Calculated properties

crystal & symmetry & case & theory & result \\
\hline
Gd$_4$Si$_3$O$_{12}$ & R3 & site: Gd4 & r²SCAN+U, at the excited state's structure & depth of the Ce³⁺ 5d level below the conduction band minimum 1.17 eV \\
Cu$_{15}$In$_8$GaAl$_8$S$_{32}$ & P-4 & - & r²SCANh & calculated band-gap energy (incl. SOC) 1.30 eV; D$_{calc}$ 4.11 g/cm³; formation energy with respect to competing phases 39 meV per atom \\